Cl loss from SiHCl$_{2}$* to give SiHCl* and Cl* on the Si-terminated (210) facet of HfSi (axis convention b < c < a) | rev-vdW-DF2 (remark: this method missed its lab check) | reaction barrier measured from the adsorbed reactant: 0.11 eV
oxygen atom at a regular site near the amorphous HfO$_{2}$/amorphous In$_{2}$O$_{3}$ interface, 0.6 Å into the amorphous In2O3 from interface 1, total charge +1, reaction: O-H → H on another O, sought towards the channel's middle | r2SCAN + transition-state theory with a kT/h prefactor (remark: one path at one site in one model; not checked against measurements) | log10 of the ZPE-corrected forward rate constant in s⁻¹ at 125 °C: 6.7 | log10 of the ZPE-corrected forward rate constant in s⁻¹ at 400 °C: 9.4 | base-10 logarithm of the reverse rate constant (s⁻¹) including zero-point energy at 125 °C: 8.1 | base-10 logarithm of the reverse rate constant (s⁻¹) including zero-point energy at 400 °C: 10.3
tetragonal BaTiO$_{3}$ [P4mm], $\mathrm{P_{i}}$ | DFT-HSE06 (remark: the perfect host is probably unstable at 0 K; a lower state may be missing; a charge may not be stable; a further charge may be stable; this method missed its lab check) | lowest stable charge state: -1 e
the gas-phase reaction Rh(hfac)(CO)2 → Rh(hfac)(CO) + CO, hfac: hexafluoroacetylacetonate | RPBE//PBE0-D3(BJ) (remark: not checked against measurements) | molar reaction enthalpy at 298 K: 203.0 kJ mol⁻¹
N dangling bond (back-bonded to two Si atoms) with added H near the Si$_{3}$N$_{4}$/Si(001) interface, depth in a-Si$_{3}$N$_{4}$ = 3.4 Å, relative to interface 1 | DFT-r2SCAN (remark: one site in one model; this method missed its lab check) | N–H interatomic distance, q = 0: 1.022 Å | harmonic ν(N-H) at charge state 0: 3421 cm^-1 | anharmonic ν(N-H), q = 0: 3272 cm^-1 | harmonic N–D stretching frequency, charge state 0: 2499 cm^-1 | anharmonic N-deuterium stretching vibrational frequency in the 0 charge state: 2420 cm^-1
uncovered Cu(111) compared with a SiOCH surrogate, methylated amorphous SiO$_{2}$ carrying 2.8 Si-bound CH$_{3}$ and 1.4 OH per nm², initial uptake of (ethylcyclopentadienyl)(pyrrolyl)ruthenium with no inhibitor, at 10 Pa precursor | transition-state theory on r2SCAN+rVV10 (no better than guessing on published processes) (remark: this method missed its lab check on sticking probabilities; first steps on ideal surfaces, not a film's selectivity; one patch of a glass that a learned potential made; the slab may have a lower form; this approach missed its lab check on selectivity; uptake on Cu(111) may be too high) | log10(R_Cu(111)/R_SiOCH) for uptake at 150 °C: 13.9 | log10(R_Cu(111)/R_SiOCH) for uptake at 350 °C: 6.5
α-quartz SiO$_{2}$, $\mathrm{B_{i}}$, lowest-energy structure taken separately for each charge | DFT-r2SCAN (remark: a doubtful state; not checked against measurements) | minimum eigenvalue of the elastic dipole tensor P(q = +3), electron chemical potential at the VBM (positive for a defect that expands the host): -2.8 eV | elastic dipole tensor, middle principal component, q = +3, E$_{F}$ at VBM, positive if the defect expands the lattice: -1.2 eV | largest principal value of the elastic dipole tensor in charge state +3 with the Fermi level at the VBM (positive for lattice expansion): -0.7 eV
InP [F$\bar{4}$3m], ordered alloy with C substituting for 1 of 8 P atoms, modeled as electrically neutral In$_{8}$P$_{7}$C in a F$\bar{4}$3m cell | RPBE | mean lattice parameter ⟨a⟩ (host-cell basis): 5.908 Å
Cu (100) surface, no adsorbates, etch step SF6(g) → 2 F (each on 2 Cu) + SF4 (on 1 Cu), where the SF4 is held only through its F, with no bond from its S to the surface (SF6 breaking its S-F bond), 1.01 nm² surface cell | rev-vdW-DF2//r2SCAN+rVV10 (remark: not checked against measurements; a structure isn't fully relaxed) | activation barrier relative to the adsorbed state: 0.15 eV | TS energy relative to separated reactants: -0.02 eV | activation energy of the reverse reaction: 2.47 eV | overall barrier height, max(E$_{j}$ − E$_{i}$) for state j after state i: 0.15 eV
dissociative electron ionisation of an isolated (CH$_{2}$SiH$_{3}$)$_{2}$ molecule into SiH$_{3}$CH$_{2}$CH$_{2}$⁺, neutral SiH$_{3}$ and 2 outgoing electrons, parent molecule: 1,4-disilabutane | CCSD(T)//ωB97X-D3(BJ) (remark: not checked against measurements) | E$_{th}$ (thermochemical, 0 K): 10.52 eV
gas-phase dissociation GaH(OMe) → GaH + OCH3 | ωB97M-V//ωB97X-D3(BJ) (remark: not checked against measurements) | BDE at 0 K: 2.21 eV
monoclinic HfO$_{2}$ [P2$_{1}$/c], $\mathrm{N_{i}}$, total spin moment of 0 μB in the -1 charge state and 1 μB in the -2 charge state | DFT-HSE06 (remark: one charge is never the lowest (negative U); from an extrapolated curve; such values missed their lab check) | E$_{rel}$ (q = -2, from the q = -1 geometry): 3.59 eV